First-principles data

* Cr2S3Se [P3m1], under biaxial strain of +1% in the (0001) plane, other dimensions fixed: r2SCAN+D3(BJ) average nearest-neighbor distance 2.310 Å, shortest bond length from Cr to its first coordination sphere 2.284 Å, longest Cr bond length in the first coordination shell 2.402 Å
* In8AlGaAs10 [Cm], +2% uniaxial deformation along [010]: r²SCAN energy relative to the unstrained structure 2.801 meV per atom, uniaxial stress (+ tensile, − compressive) 1.644 GPa